CuIn2PS2 (I-4m2, no. 119), (001) facet, terminated by a half-occupied layer of Cu over S, from the bulk band edges
functional: DFT-r2SCAN
valence band maximum below the vacuum level: 5.07 eV

Cu2CdGeTe2Se2 (Fmm2, no. 42), Sb_Ge
functional: r2SCAN+rVV10 with HSE06 band edges
300 K emission peak width (FWHM) for capture of a VBM hole by the 0 charge state: 0.21 eV

HfWSi (Pnma, no. 62), (001) facet, terminated by Hf over Si
functional: DFT-r2SCAN
work function Φ: 4.35 eV

CdZn4Se5 (R3m, no. 160), Se_Zn, Wyckoff position 3a (0, 0, 0.8)
functional: r2SCAN with HSE06 band edges
remark: further charges may be stable
unpaired electron number in the q = +1 state: 1
unpaired electron number in the q = 0 state: 0.00
unpaired electron number in the q = -2 state: 0.00

Tl3SbS4 (P-1, no. 2), (001) facet, terminated by Tl over S
functional: r2SCAN+rVV10
vertical relaxation of surface thallium (negative towards the centre of the slab): -0.33 Å

SrCuSF (P4/nmm, no. 129), V_Sr, at the defect's most favorable μ limit
functional: r2SCAN with HSE06 band edges
remark: further charges may be stable
ΔEf(q = -2) with the Fermi energy at the VBM: 2.94 eV

SrAl12O19 (P6_3/mmc, no. 194), (10-13) facet, terminated by a half-occupied layer of O over SrAl, O, Al, 2 O, 2 Al (out of 3 Al) and Al2O2, from the bulk band edges
functional: DFT-r2SCAN
electron affinity: 0.53 eV

La4C2Br5 (Immm), (011) surface, ending in half a plane of Br over Br and La
functional: r2SCAN+rVV10
work function Φ: 3.78 eV

Al2SbAs (I-42d, no. 122), Si_Al, at the defect's most favorable μ limit
functional: r2SCAN+rVV10 with HSE06 band edges
ΔEf(q = +1) with the Fermi energy at the VBM: -0.03 eV
ΔEf(q = -1) with the Fermi energy at the VBM: 3.37 eV
ΔEf(q = -2) with the Fermi energy at the VBM: 5.85 eV

AgNbO(SeO3)2 (Cmcm, no. 63), (110) facet, terminated by O over a half-occupied layer of Ag, Se and 3 O, from the bulk band edges
functional: r2SCAN+rVV10
electron affinity: 4.32 eV

ZnCoCr4O8 (F-43m, no. 216), (100) facet, terminated by a half-occupied layer of Co over Cr2O2, from the bulk band edges
functional: DFT-HSE06
valence band maximum below the vacuum level: 5.88 eV

benitoite-type BaSnSi3O9, Si_Sn
functional: r2SCAN with HSE06 band edges
PL FWHM (300 K, electron capture, initial charge +1): 0.83 eV